a short-circuited TiN(111)/Al₀.₆₇Sc₀.₃₃N(0001)/TiN(111) capacitor with a wurtzite film and Ti-terminated electrodes (8 cation planes thick, ordered alloy with zigzag chains of the rarer cation, rock-salt TiN strained to fit the film, single domain, with Y in place of all the outermost cations at its top interface, polarized toward the top interface, at the interface that the polarization points away from) was studied in r2SCAN+rVV10 (remark: not checked against measurements; the electrode is strained by up to 5.6%; an interface reacted), where its vertical distance between the outermost film cations and the electrode's surface plane equals 2.46 Å, its first-layer buckling of the electrode equals 0.08 Å, its Q_Bader/A of the electrode's nearer half equals 5.82 e/nm², its mean Bader charge q_Bader of the film's outermost N equals -2.18 e and its maximum protrusion of film nitrogen beyond the film's outermost cations equals 0.85 Å.

a short-circuited Ru(0001)/Hf₀.₅Zr₀.₅O₂(111)/Ru(0001) capacitor with a polar Pca2_1 film (6 cation planes thick, ordered alloy, hcp Ru strained to fit the film, abrupt single-domain model, polarization counted from cubic fluorite, with Mo in place of all the outermost cations and 1 O added for each outermost cation at its top interface, polarized away from the top interface, at the interface that the polarization points toward) was studied in r2SCAN+rVV10 (remark: not checked against measurements), where its vertical distance between the outermost film cations and the electrode's surface plane equals 2.84 Å, its first-layer buckling of the electrode equals 0.15 Å, its Q_Bader/A of the electrode's nearer half equals -0.53 e/nm², its mean Bader charge q_Bader of the film's outermost O equals -1.27 e and its maximum protrusion of film oxygen beyond the film's outermost cations equals 0.82 Å.